Computed values

| compound | symmetry | system | functional | remark | result |
|---|---|---|---|---|---|
| Se1 V1 | P63/mmc, no. 194 | (11-20) surface plane, 3.6 Å thick layer | DFT (PBEsol) | not the ground state | work function Φ 4.48 eV |
| Ge1 Hf1 O4 | F-43m, no. 216 | - | DFT (PBE) | - | lattice parameter a 8.510 Å; density 3.396 g/cm³ |
| α-TiCl3 | R-3, no. 148 | nanosheet, 1L nanosheet | rev-vdW-DF2 | - | cleavage energy Ecl 0.23 J/m^2 |
| Ir3 O8 Rh1 | P2/m, no. 10 | neutral V_{O} defect (site 2 of 4), 24 atoms per supercell, pure elements as reference | MACE-MPA-0 (machine-learned potential) | - | ΔEf 3.56 eV |
| Ge4 Nb1 Ti1 | F222, no. 22 | (110) surface plane, 4.3 Å thick layer | DFT (r2SCAN) | doubtful: it includes the strain energy of another functional's geometry | surface energy γ 1.30 J/m^2 |
| CuPt-ordered InAlP2 | R3m | (11-20) surface, 6.0 Å film | DFT (PBEsol) | - | avg. NN distance rNN 2.389 Å; extent of the slab's atomic coordinates along the surface normal 4.614 Å; separation of the closest pair of atoms 2.330 Å |
| In2AlN3 | Imm2 | (010) surface, 15.2 Å film | HSE06@PBE | - | ionization potential 5.90 eV |
| Br1 Cs4 P1 | R-3m, no. 166 | (11-20) surface plane, 12.5 Å thick layer | DFT (PBE) | doubtful: the gap is so narrow that the bands may be crossed or inverted | calculated smallest valence-to-conduction band gap at the same k-point 0.108 eV |
| baddeleyite-type TaNO | - | (001) surface plane, 5.1 Å thick layer | DFT (PBE) | doubtful: it includes the strain energy of another functional's geometry | surface energy γ 1.37 J/m^2 |
| CdI2-type HfS2 | - | nanosheet, 2 monolayers | LDA (VWN) | - | calculated smallest valence-to-conduction band gap at the same k-point 1.857 eV |
| Al1 As3 Ga1 In1 | P3m1, no. 156 | (11-20) surface plane, 6.2 Å thick layer | DFT (PBEsol) | - | surface energy γ 0.69 J/m^2 |
| Hf2 Se6 Ti1 | C2/m, no. 12 | In_{Hf} defect, 16.7% In doping | PBE+D3(BJ) | - | lattice parameter a 13.55 Å; unit-cell parameter b 3.655 Å; unit cell dimension c 8.716 Å; avg. dopant–NN distance (6 neighbors) 2.741 Å; per-atom volume change ΔV/V0 0.471 % |